Simulation summary

When a C atom (in C2H7HfO3; bonded to 3 H and O; one of 2 alike) of the adsorbed product of the step O-Hf(OMe)3* + H2O → O-Hf(OH)(OMe)2* + MeOH (earlier: Hf(OMe)4 monomer binds at O-H and loses OMe as MeOH) on α-cristobalite SiO2(101) with 4.9 single silanols per nm² (coverage 0.61 per nm²) is calculated with r2SCAN ΔSCF on r2SCAN+rVV10 geometries (remark: its lab check passed, but had no case like this; the product may have lower forms), the core-level C 1s binding energy (from the vacuum level of the adsorbate-free surface, calibrated to one measured line) is 291.91 eV. When RuO4 adsorbed on a full inhibitor layer of ethanol (bound by EtOH → C2H5O* + ½ H2; 5.7 per nm²), less one molecule per cell, on bare Ru(0001) (1.57 nm² cell) is calculated with optB88-vdW//r2SCAN+rVV10 (remark: not checked against measurements; the adsorbed precursor is ionized, so this holds only at about one per cell), the molecular adsorption energy (negative if bound) is -1.12 eV.